First-principles data

At the MACE-MPA-0 (machine-learned potential) level, Al₂As₃NSc₂ (I4/mmm) shows a formation energy of -0.79 eV/atom.

At the vdW-DF-cx level, Ag₃Al₂Cu₃ (R3̄m) (remark: doubtful: it includes the strain energy of another functional's geometry) shows a formation energy of -0.04 eV/atom.

According to LAK, AsGaInSb (Pmm2) (remark: doubtful: it includes the strain energy of another functional's geometry) has a formation energy of -0.34 eV/atom.

At the PBE+U level, B₂Fe₃O₆ (Pnnm) shows a formation energy of -2.15 eV/atom.

At the PBE+U level, Eu₄MgNi (F4̄3m) shows a formation energy of -0.07 eV/atom.

According to PET-OMat-S (machine-learned potential), Cu₅S₂Se₂Te (R3m) has a formation energy of -0.14 eV/atom.

According to PBE+D3(BJ), CdO₂Sn (P4mm) has a formation energy of -1.01 eV/atom.

At the PET-MAD-S 1.6+D3(BJ) (machine-learned potential) level, Al4Se3S (P3m1) shows a formation energy of -0.86 eV/atom.